Computed values

compound; symmetry; functional; incompressibility [GPa]
Ag3NO3S; R3c; PBE0+SOC; 27